With GFN1-xTB (tight binding), we obtain for a neutral Si vacancy (site 3 of 4) in Ge5Si4C (Cm) (30-atom cell) a density of states within about 0.4 eV of the Fermi level of 0.401 states/eV per atom.
Calculations on a neutral Pd vacancy (V_Pd) (site 3 of 4) in Pd₈BaP₂ (C2/m) (33-atom cell) with DFT-HSE06 yield a density of states within about 0.4 eV of the Fermi level of 0.308 states/eV per atom.
Calculations on Bi₂GaAlS₄ (C2/m) with DFT-PBEsol yield a density of states within about 0.4 eV of the Fermi level of 0.117 states/eV per atom and an energy of mixing from AlBiS2 and GaBiS2 in the C2/c structure of 1.421 meV/atom.
Calculations on a neutral Sn self-interstitial (Snᵢ) in Sn₂VTiS₈ (C2/m) (24-atom cell) with DFT-HSE06 yield a density of states within about 0.4 eV of the Fermi level of 0.076 states/eV per atom, a spin polarisation near the Fermi level of -12.96 %, a net spin moment of the cell of 3.999 μB and a largest spin moment on one atom of 1.764 μB.
With r²SCAN+rVV10, we obtain for Mo on the W site (Mo_W) in Cr₂W₂CN₃ (P-6m2) (5.56% Mo) a density of states within about 0.4 eV of the Fermi level of 0.542 states/eV per atom.
With DFT-HSE06, we obtain for N substituting for S (next to 3 In and 1 Rh) in RhIn2S4 (Imma) (1 in 16) a density of states within about 0.4 eV of the Fermi level of 0.167 states/eV per atom.
Calculations on a neutral Cu vacancy (V_Cu) in Cu₃Pt₅ (R-3m) (32-atom cell) with rMS-RPBEl yield a density of states within about 0.4 eV of the Fermi level of 0.818 states/eV per atom.
Calculations on a neutral Cr-on-Co antisite defect (Cr_Co) (site 4 of 4) in Co₈CrHf₃ (R3m) (36-atom cell) with DFT-PBEsol (remark: doubtful) yield a density of states within about 0.4 eV of the Fermi level of 1.398 states/eV per atom, a spin polarisation near the Fermi level of -10.86 %, a net spin moment of the cell of 18.97 μB and a largest spin moment on one atom of 2.664 μB.
Calculations on MoZrSeTe₃ (P3m1) with rVV10 yield a density of states within about 0.4 eV of the Fermi level of 0.413 states/eV per atom.
Calculations on AuNb₃ (Pm-3n) with SOGGA11 yield a density of states within about 0.4 eV of the Fermi level of 1.172 states/eV per atom.
With DFT-HSE06, we obtain for TiZrN₂ (P-3m1) a density of states within about 0.4 eV of the Fermi level of 0.318 states/eV per atom.
Calculations on BaRu2O6 (Pbam) with optB86b-vdW yield a density of states within about 0.4 eV of the Fermi level of 0.676 states/eV per atom.
Calculations on a neutral Ti-on-Hf antisite defect (Ti_Hf) in TaTi₄Hf₃N₈ (R-3m) (32-atom cell) with DFT-HSE06 yield a density of states within about 0.4 eV of the Fermi level of 0.321 states/eV per atom.
With DFT (LDA), we obtain for Ag on the Ni site (Ag_Ni) in L10 PtNi (P4/mmm) (25% Ag) a density of states within about 0.4 eV of the Fermi level of 1.499 states/eV per atom, a spin polarisation near the Fermi level of -26.86 %, a net spin moment of the cell of 2.857 μB and a largest spin moment on one atom of 0.679 μB.
Calculations on neutral O in an interstitial position (Oᵢ) in AlPd₂ScSr (I-4m2) (25-atom cell) with DFT-PBEsol yield a density of states within about 0.4 eV of the Fermi level of 0.626 states/eV per atom.
With DFT-r2SCAN, we obtain for In₄CuMg (I4/mcm) a density of states within about 0.4 eV of the Fermi level of 0.284 states/eV per atom.
Calculations on Fe₂MnB (I-4) with DFT-HSE06 yield a density of states within about 0.4 eV of the Fermi level of 0.296 states/eV per atom, a spin polarisation near the Fermi level of -27.56 % and a largest spin moment on one atom of 3.349 μB.
Calculations on Y on the Au site (Y_Au) in auricupride (Cu₃Au) (1 in 8) with DFT-r2SCAN yield a density of states within about 0.4 eV of the Fermi level of 0.305 states/eV per atom.
Calculations on Pt₈W (I4/mmm) with DFT-HSE06 yield a density of states within about 0.4 eV of the Fermi level of 0.629 states/eV per atom.
With DFT (LDA), we obtain for Pt on the Ni site (Pt_Ni) in Zn₃Ni₂Sr (P6/mmm) (1 in 12) a density of states within about 0.4 eV of the Fermi level of 0.496 states/eV per atom.
Calculations on a neutral Y-on-Pd antisite defect (Y_Pd) (11-fold site) in Al₂Pd₄YLa (P-6m2) (32-atom cell) with DFT-PBEsol yield a density of states within about 0.4 eV of the Fermi level of 0.580 states/eV per atom.
Calculations on Al₂Pt₇Ca₃ (C2/m) with DFT (LDA) yield a density of states within about 0.4 eV of the Fermi level of 0.428 states/eV per atom.
Calculations on a neutral In vacancy (site 2 of 3) in Ca2In8Ga (P4/mmm) (33-atom cell) with DFT-HSE06 yield a density of states within about 0.4 eV of the Fermi level of 0.412 states/eV per atom.
With r²SCAN+rVV10, we obtain for TiSi (Cmmm) a density of states within about 0.4 eV of the Fermi level of 0.542 states/eV per atom.